Computed values

HgPd12Hf3 in P4/mmm, N(i) center by DFT-r2SCAN => E_bind (single N interstitial) -1.26 eV, relaxation volume of one N interstitial 9.3 Å³, difference in total cell magnetic moment (with minus without one interstitial N atom) 0.00 Bohr magnetons
Zn3Pd5Sr4 in P-6m2, N(i) center by DFT-r2SCAN => E_bind (single N interstitial) -0.60 eV, relaxation volume of one N interstitial 9.1 Å³, difference in total cell magnetic moment (with minus without one interstitial N atom) 0.00 Bohr magnetons
InHf2N in P63/mmc, N(i) center by DFT-r2SCAN => E_bind (single N interstitial) 0.52 eV, relaxation volume of one N interstitial 11.9 Å³, difference in total cell magnetic moment (with minus without one interstitial N atom) 0.00 Bohr magnetons
V5TaC4 in C2/m, N(i) center by DFT-r2SCAN => E_bind (single N interstitial) 2.58 eV, relaxation volume of one N interstitial 2.8 Å³, difference in total cell magnetic moment (with minus without one interstitial N atom) 0.00 Bohr magnetons